beta-SiC, beryllium-for-silicon substitution (BeSi), 3C polytype, charge -1, spin 1/2, about C3v symmetry, nucleus: Si with 4 C at 1.86 to 1.90 Å, 1.86 Å from the atom with the most spin, mean of 3 alike
functional: DD-PBE0 on HSE06 geometries
remark: the isotropic part lacks core polarization
²⁹Si isotropic hyperfine coupling constant: 23.7 MHz
silicon-29 dipolar hyperfine coupling constant (A∥ − A$_{iso}$)/2: 0.60 MHz

β-Si$_3$N$_4$ (P6$_3$/m), rhenium-for-silicon substitution (ReSi), charge +1, spin 1, about Cs symmetry, nucleus: Si with 4 N at 1.71 to 1.76 Å, 2.93 Å from the atom with the most spin
functional: r2SCAN on HSE06 geometries
remark: the isotropic part lacks core polarization
²⁹Si isotropic hyperfine coupling constant: -22.7 MHz
silicon-29 dipolar hyperfine coupling constant (A∥ − A$_{iso}$)/2: -1.37 MHz

Si, antimony–gold defect pair (SbSi–AuSi), charge +1, spin 1/2, about Cs symmetry, nucleus: Si with 4 Si at 2.34 to 2.36 Å, 3.75 Å from the atom with the most spin
functional: HSE
remark: the ground state is unsure; the isotropic part lacks core polarization
²⁹Si isotropic hyperfine coupling constant: -14.4 MHz
silicon-29 dipolar hyperfine coupling constant (A∥ − A$_{iso}$)/2: -4.03 MHz

α-quartz SiO$_2$, iridium-for-silicon substitution (IrSi), charge -2, spin 1/2, about C1 symmetry, nucleus: Si with 4 O at 1.58 to 1.65 Å, 2.96 Å from the atom with the most spin
functional: DD-PBE0 on HSE06 geometries
remark: the isotropic part lacks core polarization
²⁹Si isotropic hyperfine coupling constant: -9.13 MHz
silicon-29 dipolar hyperfine coupling constant (A∥ − A$_{iso}$)/2: -1.40 MHz